First-principles data

ZrTi₂Mo₃N₆ (space group P3m1)
functional: SevenNet-l3i5 (machine-learned potential)
volume: 10.5 Å³/atom

Ca₂ZrTiO₆ (space group P4/mmm)
functional: HSE06
calculated band gap: 3.94 eV

TbV₆In₄Ge₂ (space group P6/mmm)
functional: PBE
lattice constant a: 5.373 Å
lattice constant c: 9.266 Å

Zn₃WN₄ (space group Pmc2₁)
functional: MACE-MPA-0 (machine-learned potential)
shear modulus (Hill average): 38.48 GPa
Young's modulus (Hill average): 102.2 GPa
highest zone-centre vibration of the computed cell: 840.6 cm⁻¹
energy relative to the Pmn21 order: 127.5 meV/atom
Poisson's ratio (Hill average): 0.328
longitudinal speed of sound in a polycrystal: 4.628 km/s

Ga₂AlN₃ (space group P3m1)
functional: r2SCAN
mean electron mass: 0.22 m_e

Cs₂MnS₂ (space group Ibam), [001] axis strained by +1.5%, remaining dimensions unchanged
functional: PBEsol
largest spin moment on one atom: 4.165 μB
energy relative to the unstrained cell: 1.006 meV/atom
uniaxial stress, positive in tension: 0.746 GPa

PtHg₂GaPb₂ (space group R3̄m)
functional: PBE
volume: 26.4 Å³/atom

NiO, freestanding sheet
functional: PBE
work function: 4.86 eV

W₂CrN₃ (space group P6̄m2), in the unit cell of W₂MoN₃
functional: r2SCAN
net moment: 0.62 μB/atom

CuCNSe (space group R3m)
functional: PBEsol
elastic Debye temperature: 253.3 K

VRuSi (space group F-43m)
functional: PBEsol
density of states within about 0.2 eV of the Fermi level: 1.511 states/eV per atom
mean Fermi velocity: 2.262 10⁵ m/s

HfSiC₂ (space group P6₃mc), (0001) plane strained biaxially by +1.6%
functional: GW (G₀W₀@PBE)
calculated band gap: 1.52 eV